Calculated properties

Within r²SCAN, neutral Zn on the Mg site in Zn2MgO3 (No. 44) (biaxial ε∥ = +1% in (100) ({110} in cubic indices), 30 atoms/cell, μi from the pure elements) (remark: doubtful: it includes the strain energy of another functional's geometry) is found to have an energy of formation of 2.49 eV.